{"formula": "In2SbBi", "sg": "P-4m2", "xc": "PBE0", "remark": "doubtful: the run may have ended in a false, metastable or unconverged electronic or spin state", "calculated E_g [eV]": 0.00}
{"formula": "GeBi2Sb2Te7", "sg": "P3m1", "xc": "HSE06@PBE", "remark": "doubtful: the step to a band edge, which was taken from another method's bands, may not hold here", "calculated E_g [eV]": 0.45}
{"formula": "CuSn3O4", "sg": "P4mm", "case": "+4.5% biaxial strain in the (100) plane", "xc": "DFT-LDA", "calculated E_g [eV]": 0.00}
{"formula": "PbB2GeO6", "sg": "R-3", "case": "using the PbB2SnO6 cell parameters", "xc": "DFT (PBEsol)", "calculated E_g [eV]": 3.28}